DFT results

| Formula | Space group | Case | Theory | Remark | Result |
|---|---|---|---|---|---|
| zircon-type hafnium orthosilicate | - | Mn in an interstitial position, using elemental reference phases for the atomic chemical potentials | r2SCAN with HSE06 band edges | a lower state may be missing; not checked against measurements | ΔH_f (E_F = E_VBM + E_g/2) 3.07 eV; equilibrium charge state for a mid-gap Fermi level 2 e |
| InAl3As4 | P-43m | P in an interstitial position, chemically ordered alloy, elemental reservoirs (Δμ_i = 0 for all species) | HSE06 | a lower state may be missing; not checked against measurements | ΔH_f (E_F = E_VBM + E_g/2) 2.82 eV; equilibrium charge state for a mid-gap Fermi level 1 e; formation energy at the VBM for charge state +1 1.74 eV; formation energy at the VBM for charge state -1 4.23 eV |
| GaAl3P4 | P-43m | Pd incorporated on the Ga sublattice, chemically ordered alloy, elemental reservoirs (Δμ_i = 0 for all species) | rev-vdW-DF2 with HSE06 band edges | not checked against measurements | ΔH_f (E_F = E_VBM + E_g/2) 2.26 eV; equilibrium charge state for a mid-gap Fermi level -1 e |
| InAl3P4 | P-43m | N incorporated on the P sublattice, chemically ordered alloy, elemental reservoirs (Δμ_i = 0 for all species) | r2SCAN with HSE06 band edges | not checked against measurements | ΔH_f (E_F = E_VBM + E_g/2) 0.32 eV; equilibrium charge state for a mid-gap Fermi level 0.00 e |
| Al8SbAs7 | F-43m | Mn in an interstitial position, chemically ordered alloy, elemental reservoirs (Δμ_i = 0 for all species) | r2SCAN with HSE06 band edges | a lower state may be missing; not checked against measurements | ΔH_f (E_F = E_VBM + E_g/2) 1.27 eV; equilibrium charge state for a mid-gap Fermi level 2 e |
| ScAl7N8 | Cm | Re on Al's site, an ordered alloy, on the 2a site with 4 N neighbours at a mean 1.91 Å, with the pure elements as reservoirs | r2SCAN with HSE06 band edges | not checked against measurements | ΔH_f (E_F = E_VBM + E_g/2) 5.87 eV; equilibrium charge state for a mid-gap Fermi level 1 e |
| Ge4Se3S | P-1 | Mo incorporated on the Ge sublattice, ordered alloy, Wyckoff site 2i with 1 S and 2 Se neighbors at an average distance of 2.53 Å, chemical potentials of the pure elements | HSE06 | a hybrid suits this metal reservoir poorly; not checked against measurements | ΔH_f (E_F = E_VBM + E_g/2) 0.81 eV; equilibrium charge state for a mid-gap Fermi level 1 e; formation energy at the VBM for charge state +1 0.07 eV; formation energy at the VBM for charge state 0 0.82 eV; formation energy at the VBM for charge state -1 1.88 eV; formation energy at the VBM for charge state -2 3.21 eV |
| stibnite antimony sulfide | - | N in an interstitial position, using elemental reference phases for the atomic chemical potentials | rev-vdW-DF2 with HSE06 band edges | a lower state may be missing; not checked against measurements | ΔH_f (E_F = E_VBM + E_g/2) 1.71 eV; equilibrium charge state for a mid-gap Fermi level -1 e |
| orthorhombic antimony triselenide | - | vanadium incorporated on the Sb sublattice, substitutional on Wyckoff site 4c, surrounded by 5 selenium atoms at a mean 2.84 Å, atoms taken from and returned to the pure elements | r2SCAN+rVV10 with HSE06 band edges | not checked against measurements | ΔH_f (E_F = E_VBM + E_g/2) -0.94 eV; equilibrium charge state for a mid-gap Fermi level 0.00 e |
| MgZn7Se8 | F-43m | Sb on Zn's site, an ordered alloy, on the 4b site with 4 Se neighbours at a mean 2.47 Å, with the pure elements as reservoirs | r2SCAN with HSE06 band edges | not checked against measurements | ΔH_f (E_F = E_VBM + E_g/2) 2.65 eV; equilibrium charge state for a mid-gap Fermi level 1 e |
| hawleyite (cadmium sulphide) | - | Pt incorporated on the Cd sublattice, using elemental reference phases for the atomic chemical potentials | rev-vdW-DF2 with HSE06 band edges | not checked against measurements | ΔH_f (E_F = E_VBM + E_g/2) 2.85 eV; equilibrium charge state for a mid-gap Fermi level 0.00 e |
| orthorhombic SBT | Cmc21 | Cu incorporated on the Bi sublattice, using elemental reference phases for the atomic chemical potentials | HSE06 | not checked against measurements | ΔH_f (E_F = E_VBM + E_g/2) 1.97 eV; equilibrium charge state for a mid-gap Fermi level -1 e; formation energy at the VBM for charge state +4 -0.71 eV; formation energy at the VBM for charge state +3 -0.22 eV; formation energy at the VBM for charge state 0 2.73 eV; formation energy at the VBM for charge state -1 3.85 eV |